Calculated properties

Formula; Symmetry; Method; Remark; Highest zone-center phonon frequency [cm⁻¹]
Y2LuScO6; P21/c; DFT (PBEsol); without LO-TO splitting; 660
Y2Pd2Cu3; C2/m; PET-MAD-S 1.6 (machine-learned potential); without LO-TO splitting; 200
MgZnIn; #187; PET-OMat-S (machine-learned potential); without LO-TO splitting; 170
ZrCoGe; #129; PET-OMat-S (machine-learned potential); without LO-TO splitting; 278
Pd8AuSn2; #12; PET-OMAD-S (machine-learned potential); without LO-TO splitting; 212
InGa4P5; #160; MACE-MPA-0+D3(BJ) (machine-learned potential); without LO-TO splitting; 376
Cs2NaMnH6; P-3m1; DFT (PBEsol); without LO-TO splitting; 1568
BaSrCdPBi; Cmc21; PET-OMat-S (machine-learned potential); without LO-TO splitting; 230